Calculations on WVS2Te2 (space group P-6m2) with rev-vdW-DF2 yield a density of states within about 0.4 eV of the Fermi level of 0.642 states/eV per atom, a spin polarisation near the Fermi level of -12.38 % and a largest spin moment on one atom of 0.492 μB. Calculations on TiNbSi4 (space group C2/m) with DFT (r2SCAN) yield a density of states within about 0.4 eV of the Fermi level of 0.386 states/eV per atom. Calculations on CuMnSeTe (space group Cm) with hybrid DFT (HSE06) yield a density of states within about 0.4 eV of the Fermi level of 0.365 states/eV per atom and a largest spin moment on one atom of 4.333 μB. Calculations on neutral antisite Hf on the Ta sublattice (site 2 of 3) in HfTa5C6 (space group P-3m1) (48-atom cell) with r²SCAN+SOC yield a density of states within about 0.4 eV of the Fermi level of 0.289 states/eV per atom. With r²SCAN-L, we obtain for Al substituting for Si in TiNb2Si2 (space group P4/mbm) (1 in 12) a density of states within about 0.4 eV of the Fermi level of 0.343 states/eV per atom. Calculations on Zn substituting for Ga in BaIrGa2 (space group P63/mmc) (1 in 16) with vdW-DF3-opt2 yield a density of states within about 0.4 eV of the Fermi level of 0.723 states/eV per atom. With LAK, we obtain for Pb incorporated on the Nb sublattice in NbPdSi (space group Pnma) (25% Pb) a density of states within about 0.4 eV of the Fermi level of 0.495 states/eV per atom. Calculations on Mo3VSe3Te5 (space group P3m1) with hybrid DFT (HSE06) yield a density of states within about 0.4 eV of the Fermi level of 0.103 states/eV per atom, a spin polarisation near the Fermi level of 19.10 % and a largest spin moment on one atom of 1.574 μB. With DFT (r2SCAN), we obtain for Ti2MoC2N (space group Imm2) a density of states within about 0.4 eV of the Fermi level of 0.357 states/eV per atom. With HSEsol, we obtain for a neutral missing N atom in Ti4BN2 (space group Cmcm) (42-atom cell) a density of states within about 0.4 eV of the Fermi level of 0.329 states/eV per atom. With DFT (LDA), we obtain for In incorporated on the Sn sublattice in U2Fe2Sn (space group P4/mbm) (25% In) (remark: doubtful: the average over energy may be far from the value at the Fermi level itself, and can even change the other way) a density of states within about 0.4 eV of the Fermi level of 1.427 states/eV per atom. Calculations on a neutral missing Al atom (site 7 of 7) in Mg3Al13 (space group Amm2) (32-atom cell) with hybrid DFT (HSE06) (remark: doubtful: the k-mesh, or the interpolation on it, may be too coarse) yield a density of states within about 0.4 eV of the Fermi level of 0.320 states/eV per atom. With DFT (r2SCAN), we obtain for a neutral missing Sc atom (14-fold site) in Sc3CoAg2 (space group Cmmm) (36-atom cell) a density of states within about 0.4 eV of the Fermi level of 0.701 states/eV per atom. With r²SCAN+rVV10, we obtain for a neutral Ni vacancy (site 1 of 5) in CrNi14Cu (space group P4/mmm) (32-atom cell) a density of states within about 0.4 eV of the Fermi level of 1.152 states/eV per atom, a spin polarisation near the Fermi level of -46.45 %, a net spin moment of the cell of 21.91 μB and a largest spin moment on one atom of 2.463 μB. Calculations on Sb incorporated on the Ge sublattice in Zr4Co7Ge6 (space group Im-3m) (1 in 12) with HSEsol yield a density of states within about 0.4 eV of the Fermi level of 0.431 states/eV per atom. Calculations on a neutral Ag vacancy (site 2 of 3) in Ag3Cu (space group P4/nmm) (32-atom cell) with DFT-PBEsol yield a density of states within about 0.4 eV of the Fermi level of 0.289 states/eV per atom.